crystal  case  theory  remark  segregation energy at the most stable site, relative to a substitutional site in bulk NiAl (negative = favorable segregation) [eV]
Ti_Al at the CSL interface between NiAl(110) and bcc Ta(110)  0.70 nm² of interface per solute atom, supercell with 2:3 surface cells, rotation angle 0°, in-plane strains in Ta of 0.1% and 0.1%  r2SCAN meta-GGA  not checked against measurements; an idealized interface, with no sites tried inside the Ta  -0.10